Simulation summary

- La3FeBi (space group R3m): r2SCAN+rVV10 absorption of a small sphere in water (400 to 700 nm) 11 μm²/μm³, absorption of a small sphere in water (700 to 1350 nm) 6.6 μm²/μm³
- Mn2FeGaO6 (space group P1): r2SCAN+U energy above hull 43 meV/atom, density 5.43 g/cm³
- GaNbO₄ (space group I-4, tetragonal): r2SCAN+rVV10 electron effective mass 1.20 electron masses
- Cs₂MnGeBr₆ (space group Fm-3m, cubic): r2SCAN+U+rVV10 field gradient Vzz (Br) 25.8 ×10²¹ V/m², field gradient's asymmetry (Br) 0.00, quadrupole coupling size (Br) 192 MHz, highest NQR line (Br) 96.2 MHz
- Y₂AuSi₃ (space group Fmmm, orthorhombic): r2SCAN nearest neighbours (Si–Si) 2.32 Å, nearest neighbours (Au–Si) 2.38 Å, nearest neighbours (Y–Si) 3.07 Å, nearest neighbours (Y–Au) 3.13 Å
- YGa₅Al (space group P4/mmm, tetragonal): r2SCAN mean Bader charge (Y) 1.45 e, mean Bader charge (Ga) -0.49 e, mean Bader charge (Al) 1.00 e
- Zr12AlSn3 (space group P4/mmm): r2SCAN formation energy -0.37 eV per atom
- Cu₃ZnGe (space group R-3m, rhombohedral): r2SCAN interband ε2 (0.5 eV) 53, interband ε2 (0.75 eV) 61, interband ε2 (1 eV) 57, interband ε2 (1.25 eV) 74, interband ε2 (1.5 eV) 58, interband ε2 (2 eV) 21